Calculations on Cd3Ga2O6 (R3m) with DFT (PBEsol) yield a formation energy from the elements of -1.3 eV/atom. Calculations on AgCuBr2 (No. 115) with SevenNet-0+D3(BJ) (machine-learned potential) yield a formation energy from the elements of -0.4 eV/atom. Calculations on ordered NaCl0.2Br0.8 (No. 139) with SevenNet-l3i5 (machine-learned potential) yield a formation energy from the elements of -1.7 eV/atom. With r2SCAN meta-GGA, we obtain for TiHf2O6 (No. 71) (remark: doubtful: it includes the strain energy of another functional's geometry) a formation energy from the elements of -3.5 eV/atom. Calculations on ordered InSe0.5S0.5 (No. 31) with DFT (PBEsol) yield a formation energy from the elements of -0.5 eV/atom. With DFT (PBEsol), we obtain for NbTaN (No. 156) a formation energy from the elements of -0.9 eV/atom. With DFT (PBE), we obtain for HfZr2MoF12 (R-3m) (remark: doubtful: it includes the strain energy of another functional's geometry) a formation energy from the elements of -3.0 eV/atom. With PBE+D3(BJ), we obtain for InBNAs (No. 8) a formation energy from the elements of 0.4 eV/atom. Calculations on ordered In0.6Ga0.2Al0.2Sb (No. 1) (P1 configuration, 47% heteroatomic pairs) with DFT (PBE) yield a formation energy from the elements of -0.1 eV/atom. With r2SCAN meta-GGA, we obtain for Ir2GeSi (P21/m) (remark: doubtful: it includes the strain energy of another functional's geometry) a formation energy from the elements of -0.5 eV/atom. Calculations on Sn7Mn2Ca6 (No. 12) with DFT (PBE) yield a formation energy from the elements of -0.5 eV/atom. Calculations on SnPb3Se4 (Pm-3m) with MACE-MPA-0 (machine-learned potential) yield a formation energy from the elements of -0.5 eV/atom. Calculations on ordered Ge0.9Si0.1 (No. 44) with PBE+rVV10L (remark: doubtful: it includes the strain energy of another functional's geometry) yield a formation energy from the elements of 0.0 eV/atom. Calculations on HgPb3SeTe3 (No. 160) with PET-OMat-S (machine-learned potential) yield a formation energy from the elements of -0.3 eV/atom. With r2SCAN meta-GGA, we obtain for ordered W0.5Mo0.5O3 (No. 99) (remark: doubtful: it includes the strain energy of another functional's geometry) a formation energy from the elements of -2.2 eV/atom. With DFT (PBE), we obtain for Cd3MnO4 (No. 123) a formation energy from the elements of -1.0 eV/atom.